Calculated properties

At the r²SCAN+rVV10 with HSE06 band edges level, the point defect Sb(Sn) in tin monoxide (Pmn2_1) (growth conditions giving the lowest defect formation energy) shows a formation energy with the Fermi level at midgap of 0.80 eV.
According to hybrid DFT (HSE06), the AgNiF3(001) surface (Cmcm) (terminated by half a layer of AgF over F, from the bulk band edges) has an electron affinity of 4.22 eV.
According to DFT (r2SCAN), an isolated Pd impurity in Nb3Se4 (P6_3/m) (remark: it replaces Se) has an E_sol at the solubility limit of 1.24 eV and a volume change of -0.6 Å³ per solute atom.
At the r²SCAN with HSE06 band edges level, S vacancy in In2S3 (R-3c) (in the growth that favours it most) shows a formation energy with the Fermi level at midgap of -0.38 eV.